First-principles data

* Ge(100)-(2×1), with one H on each dimer atom, surface Ge atom (bonded to H and 2 Ge, and to In of the adsorbate; 0.2 Å above the adsorbate-free surface's top heavy atom) beside reacted InMe3 (split into C2H6In (on Ge) and CH3 (on Ge)), coverage 0.78 per nm²: r2SCAN on r2SCAN+rVV10 geometries (remark: other products may be lower) ground-state Bader charge of Ge 0.11 e, Ge Bader charge (core-hole state, incl. hole charge) -0.10 e
* the reaction H2O2* → 2 OH* on Mo(110) precovered with 12.5 CO per nm², 1.12 nm² cell: RPBE//rev-vdW-DF2 (remark: any barrier to entering the layer is left out; no saddle was found on the path) barrier along the proposed path, relative to the gas-phase reactant 1.01 eV
* chlorinated rutile TiO2(110) (2.6 terminal Cl/nm², 2.6 bridging Cl/nm²), etch step *TiCl + HF(g) → *TiCl-F + H (on 1 O) (HF splitting its H-F bond), surface unit cell of 1.15 nm²: ωB97M-V//r2SCAN+rVV10 (remark: not checked against measurements; a barrierless path may exist; a higher saddle may lie on the way; includes the strain of a crowded layer; other bonds change too; sensitive to the slab's thickness; the product isn't quite the equation's; the saddle covers only a later part of the step; the saddle covers only part of the step; the saddle may be that of another motion) Eb,rev 0.60 eV
* beta-Ga2O3 in C2/m, Mg on Ga's site next to Sn on Ga's site, charge +1, spin 1/2, on the Ga site with 6 O at a mean 2.00 Å and the Ga site with 6 O at a mean 2.00 Å, about C1 symmetry, nucleus: O with 3 Ga at 1.84 to 1.96 Å, 3.03 Å from the atom with the most spin: HSE06 hybrid DFT integrated p spin density inside the atomic PAW sphere 0.020 electrons
* InAl7N8 in Cm, Ce on Al's site, an ordered alloy, on the 2a site with 4 N neighbours at a mean 1.91 Å, with the pure elements as reservoirs: r2SCAN with HSE06 band edges (remark: not converged with the cell's size; not checked against measurements) formation energy with the Fermi level at midgap 1.88 eV, thermodynamically stable charge state at EF = E_VBM + Eg/2 1 e
* gas-phase proton-transfer reaction WH2F4 + H2 → WH3F3 + HF: ωB97M-V//ωB97X-D3(BJ) (remark: this method missed its lab check on transition metals' reaction enthalpies) enthalpy of reaction at 298 K 70.1 kJ mol⁻¹, Gibbs free energy of reaction at 100 °C and 1 bar 56.3 kJ mol⁻¹, Gibbs free energy of reaction at 200 °C and 1 bar 52.8 kJ mol⁻¹, Gibbs free energy of reaction at 300 °C and 1 bar 49.4 kJ mol⁻¹, Gibbs free energy of reaction at 400 °C and 1 bar 46.2 kJ mol⁻¹
* W diffusion along the symmetric tilt grain boundary of hcp Ru with boundary plane (20-21) and tilt axis [1-210]: DFT (PBEsol) (remark: the same calculation in r2SCAN missed its lab check) sum of migration energy along [1-210] and any defect formation energy 3.36 eV, sum of migration energy along [10-1-4] and any defect formation energy 4.69 eV, activation energy difference relative to bulk diffusion, along the easiest direction -2.20 eV, Qgb,min − Q_bulk + E_seg -2.43 eV
* ZrB2 in P6/mmm, cleavage on the (10-11) plane, AlB2-type structure, cut between atomic planes 1.45 Å apart, with B outermost on both sides: r2SCAN meta-GGA normal traction Tn at rigid opening δ = 1.05 Å 35.8 GPa, normal traction Tn at rigid opening δ = 1.4 Å 23.3 GPa, normal traction Tn at rigid opening δ = 1.9 Å 8.60 GPa, normal traction Tn at rigid opening δ = 2.6 Å 2.40 GPa, normal traction Tn at rigid opening δ = 3.6 Å 0.64 GPa
* a-In–Ga–Zn–O with cation ratio In:Ga:Zn = 2:3:1, Ga atom (bonded to 4 O and 1 H; to 4 O without the defect; 1.97 Å from the defect) at interstitial H (charge -1; as H on metal; nearest metals Ga at 1.9 Å, Ga at 2.0 Å, In at 2.0 Å, Zn at 2.6 Å and In at 3.3 Å): r2SCAN meta-GGA (remark: not checked against measurements; a learned potential made the glass; usually not the lowest form at this charge; without the cell's charged background, about 0.2 eV higher per unit of positive charge; with the core hole its sign may differ) initial-state Ga 1s core-level binding energy shift relative to the Ga average in the defect-free film 0.50 eV, ΔEB(Ga 1s, initial state) with respect to the same site in the defect-free cell 0.12 eV
* nitrogen dangling bond with three Ga neighbours plus an added F atom, near the interface of Si3N4 grown on the polar faces of GaN, at a depth of 1.1 Å in GaN, measured from interface 2 between its N face (000-1) and Si3N4: HSE06 hybrid DFT (remark: one site in one model; the site was built around H, so may be tight; a lower structure may be missing; the passivant doesn't stay bonded at the defect; the defect moves or rebonds away from this site; not checked against measurements) binding energy of F (positive for bound) referenced to the F interstitial 4.9 Å deep in GaN, EF at the conduction-band minimum of GaN 1.51 eV
* monoclinic O2Zr in P21/c, substitutional vanadium impurity at the Zr site, q = -1, S = 1, approximate C1 symmetry: HSE06 hybrid DFT total spin population on the O atoms 0.09 electrons, total spin population on the V atoms 1.89 electrons, total spin population on the Zr atoms 0.02 electrons
* orthorhombic antipolar ZrO2 (space group No. 61, Pbca) containing calcium on 6.25% and molybdenum on 6.25% of its cation sites, cell and ions relaxed to zero stress, single Zr28Ca2Mo2O64 SQS cell: DFT (PBEsol) (remark: not checked against measurements) min(apc, bpc, cpc) 5.028 Å, pseudocubic lattice parameter bpc, with apc ≤ bpc ≤ cpc 5.082 Å, largest of the three pseudocubic cell lengths 5.243 Å
* amorphous In-Ga mixed oxide with a molar In-to-Ga ratio of 2:1, O atom (bonded to 2 In and 2 Ga; 2.64 Å from the defect) at an O vacancy (charge +2; the missing O was bonded to 2 In and 2 Ga; nearest metals In at 2.1 Å, Ga at 2.2 Å, In at 2.2 Å, Ga at 2.5 Å and Ga at 3.7 Å): r2SCAN meta-GGA (remark: not checked against measurements; a learned potential made the glass; without the cell's charged background, about 0.2 eV higher per unit of positive charge; with the core hole its sign may differ) initial-state O 1s core-level binding energy shift relative to the O average in the defect-free film 0.36 eV, ΔEB(O 1s, initial state) with respect to the same site in the defect-free cell 0.43 eV
* a-In–Ga–Zn–O with cation ratio In:Ga:Zn = 3:2:1, O atom (bonded to 2 In, 1 Ga and 1 Zn; 3.73 Å from the defect) at an O vacancy holding two H (charge 0; as two H on metals; the missing O was bonded to 2 In and 2 Ga; nearest metals Ga at 1.6 Å, Ga at 1.9 Å, In at 2.9 Å, In at 3.4 Å and In at 3.5 Å): LAK on r2SCAN geometries (remark: such values missed their lab check; a learned potential made the glass; includes a lasting rearrangement of the glass) electric quadrupole coupling constant C_Q of the O-17 nucleus -1.69 MHz
* cubic IrAl intermetallic in Pm-3m, Na diffusing by the vacancy mechanism, substituting for Al, as a complex with a vacant Al site: RPBE on r2SCAN geometries (remark: not checked against measurements; an upper bound; activation energies built on it missed their lab check) migration energy for three-dimensional diffusion 2.18 eV, E_saddle,max (solute hops) − E_min (solute–vacancy pair) 2.12 eV
* β-N4Si3, substitutional C impurity at the Si site adjacent to a substitutional B impurity at the Si site, spin-polarized, total moment 1 μB at charge state 0 and 0 μB at charge state -1, not the lowest-energy structure but a metastable one at charge state -1: HSE06 hybrid DFT (remark: the pair isn't bound at some charges) total mass-weighted distortion ΔQ (0/-1) 1.16 amu^½ Å, largest atomic displacement between the 0 and -1 charge states 0.12 Å
* threefold-coordinated Ge (three Ge neighbours) with added NH2, close to the interface of Al2O3 on Ge(001), bottom interface Ge(001)/Al2O3, no. 2, 0.5 Å on the Ge side: HISS (remark: one site in one model; the site was built around H, so may be tight; a lower structure may be missing; its depth differs with its charge; not checked against measurements) passivation reaction energy (exothermic negative), exchanging atoms with N2 and H2 gas molecules, Fermi level at mid-gap of germanium -1.36 eV, energy of the passivation reaction consuming NH3 and liberating 1/2 H2, for a Fermi level in the middle of the Ge gap (negative values exothermic) -0.14 eV
* single Hf adatom at an A step (with a square microfacet) of Al(111): RPBE (remark: the adatom is metastable, as it's lower once it enters or rearranges the surface) energy change on moving from the terrace to the foot of the step -1.152 eV
* second intermediate in the aqueous cleavage of the Ge-Ge bond of Ge(GeH3)2(OH)-GeH3 (a cluster model of germanium) by NH2O⁻, 3 further explicit waters, etchant at 1 mol/L, associative path; at this point: with the bond broken and a new group on the center: ωB97M-V/SMD//B3LYP-D4 IAO net charge q(Ge) of the central atom 0.88 e, IAO charge q(Ge) of the leaving atom -0.38 e
* iPr-amd adsorbed on Al-terminated NiAl(100), iPr-amd: N,N'-diisopropylacetamidinate: r2SCAN+rVV10//rev-vdW-DF2 (remark: the same calculation in rev-vdW-DF2 missed its lab check) formation energy E_f with respect to gaseous CH4, NH3 and H2 4.70 eV
* gas-phase proton-transfer reaction HfF4 + CH3SH → Hf(CH3S)F3 + HF: collision-limit rate theory on PBE0-D3(BJ)//ωB97X-D3(BJ) (remark: the same calculation in ωB97M-V missed its lab check on rates; no saddle was found, and the real rate may be far lower) log10 k∞ at 100 °C (upper limit, k∞ in cm³ molecule⁻¹ s⁻¹) -22.0, log10 k∞ at 200 °C (upper limit, k∞ in cm³ molecule⁻¹ s⁻¹) -19.3, log10 k∞ at 300 °C (upper limit, k∞ in cm³ molecule⁻¹ s⁻¹) -17.6, log10 k∞ at 400 °C (upper limit, k∞ in cm³ molecule⁻¹ s⁻¹) -16.4
* amorphous In-Zn oxide (In:Zn = 2:1), O atom (bonded to 2 In and 1 Zn; 3.46 Å from the defect) at an O vacancy (charge +2; the missing O was bonded to 4 In; nearest metals In at 2.4 Å, In at 2.5 Å, In at 2.5 Å, In at 2.7 Å and Zn at 3.5 Å): r2SCAN meta-GGA (remark: such values missed their lab check; a learned potential made the glass) electric quadrupole coupling constant C_Q of the O-17 nucleus 5.26 MHz, EFG asymmetry parameter η 0.64
* an As vacancy near the interface of pseudomorphic Al0.25Ga0.75As on GaAs(001), 5.0 Å into the Al0.25Ga0.75As from interface 1, at a site bonded to 1 Al + 3 Ga: HSE06 hybrid DFT (remark: one site in one model; a metastable level; includes a wider rearrangement of the stack; this method missed its lab check; includes rebonding) vertical charge transition level above the GaAs VBM (charge +1 → 0) 1.23 eV, relaxation energy after the vertical transition from charge +1 to 0 0.52 eV, vertical charge transition level above the GaAs VBM (charge 0 → +1) 0.27 eV, relaxation energy after the vertical transition from charge 0 to +1 0.44 eV, mass-weighted distortion ΔQ (+1/0) 38.4 amu^½ Å
* amorphous In-Ga mixed oxide with a molar In-to-Ga ratio of 1:5, O atom (bonded to 1 In and 2 Ga; 3.20 Å from the defect) (the higher in coupling of 2 such) at an O vacancy (charge 0; the missing O was bonded to 3 Ga; nearest metals Ga at 1.4 Å, Ga at 1.6 Å, Ga at 2.8 Å, Ga at 3.2 Å and Ga at 3.4 Å): LAK on r2SCAN geometries (remark: such values missed their lab check; a learned potential made the glass) electric quadrupole coupling constant C_Q of the O-17 nucleus 4.97 MHz
* HfCpCl3 adsorbed on Hf/N-terminated HfN(100): optB88-vdW//rev-vdW-DF2 (remark: the same calculation in rev-vdW-DF2 missed its lab check) ΔE_ads (negative for stable adsorption) -3.67 eV, ΔE_form (ref. Hf(s), CH4(g), HCl(g), H2(g)) -3.50 eV
* alpha-quartz GeO2 in P3121, Hf on Ge's site, charge +1, spin 1/2, about C1 symmetry, nucleus: Ge with 4 O at 1.73 to 1.76 Å, 3.59 Å from the atom with the most spin: DD-PBE0 on HSE06 geometries (remark: the isotropic part lacks core polarization) ⁷³Ge Fermi contact hyperfine interaction 0.99 MHz, ⁷³Ge axial hyperfine parameter b (defined by A∥ = a + 2b) -0.05 MHz
* polar orthorhombic (Pca21) HfO2 with Gd on 6.25% of the cation sites and compensating vacancies on 1.56% of the O sites, clamped to the polar phase's (001) plane at +3% biaxial strain, in its own lowest orientation, one quasi-random Hf30Gd2O63 cell: DFT (PBEsol) (remark: not checked against measurements) min(apc, bpc, cpc) 4.950 Å, pseudocubic lattice parameter bpc, with apc ≤ bpc ≤ cpc 5.187 Å, largest of the three pseudocubic cell lengths 5.404 Å
* amorphous Ga-Zn mixed oxide with a molar Ga-to-Zn ratio of 2:1, O atom (bonded to 3 Ga; 3.94 Å from the defect) at interstitial H (charge -1; as a hydroxyl; nearest metals Zn at 2.3 Å, Ga at 2.5 Å, Ga at 3.1 Å, Zn at 3.4 Å and Ga at 3.4 Å): r2SCAN meta-GGA (remark: not checked against measurements; a learned potential made the glass; metals trap two of the electrons; without the cell's charged background, about 0.2 eV higher per unit of positive charge; with the core hole its sign may differ) initial-state O 1s core-level binding energy shift relative to the O average in the defect-free film 0.42 eV, ΔEB(O 1s, initial state) with respect to the same site in the defect-free cell 0.00 eV
* α-cristobalite SiO2(101) with 4.9 single silanols per nm², band of the Hf-O stretch of OH bonded to Hf (mixed with the bend of OH bonded to Hf; the 2nd highest in wavenumber of 3 such; one mode per cell) at the reacting site before the step Hf-O-H* + GaMe3 → Hf-O-GaMe2* + CH4 (earlier: HfCl4 binds at O-H and loses Cl as HCl, then H2O replaces the grafted group's Cl with OH, releasing HCl (three times)), 1.6 nm² cell: rev-vdW-DF2 (remark: such values missed their lab check in r2SCAN+rVV10; less sure, as it couples to atoms that were held) harmonic vibrational frequency 609 1/cm
* amorphous In-Ga mixed oxide with a molar In-to-Ga ratio of 1:1, Ga atom (bonded to 4 O; to 5 O without the defect; 2.42 Å from the defect) at an O vacancy holding one H (charge +1; as H on metal; the missing O was bonded to 3 In and 1 Ga; nearest metals In at 2.0 Å, In at 2.1 Å, Ga at 2.4 Å, In at 2.6 Å and In at 3.8 Å): LAK on r2SCAN geometries (remark: such values missed their lab check; a learned potential made the glass) quadrupole interaction constant C_Q of the ⁷¹Ga nucleus 27.3 MHz
* solid Cr(C10H15N)(CO)3 (C10H15N has SMILES CC(c1ccccc1)N(C)C), crystal of discrete molecules, P212121, 4 f.u. per primitive cell: PBE0-D4//rev-vdW-DF2 (remark: the same calculation in rev-vdW-DF2 missed its lab check on differences between like compounds; melting and decomposition are ignored; this method overstates metal-organics' vapor pressures, on average over tenfold) log10 vapour pressure (Pa) at 25 °C -0.7, log10 vapour pressure (Pa) at 75 °C 1.8, log10 vapour pressure (Pa) at 125 °C 3.7, log10 vapour pressure (Pa) at 175 °C 5.1, sublimation temperature at 1 Torr vapor pressure 355 K
* amorphous In-Ga-Zn oxide (In:Ga:Zn = 1:2:1), Zn atom (bonded to 4 O; to 5 O without the defect; 3.24 Å from the defect) at an O vacancy (charge 0; the missing O was bonded to 1 In and 2 Ga; nearest metals Ga at 1.5 Å, Ga at 1.8 Å, In at 2.9 Å, In at 2.9 Å and Zn at 3.2 Å): r2SCAN meta-GGA (remark: not checked against measurements; a learned potential made the glass; with the core hole its sign may differ) initial-state Zn 1s core-level binding energy shift relative to the Zn average in the defect-free film 0.03 eV, ΔEB(Zn 1s, initial state) with respect to the same site in the defect-free cell 0.18 eV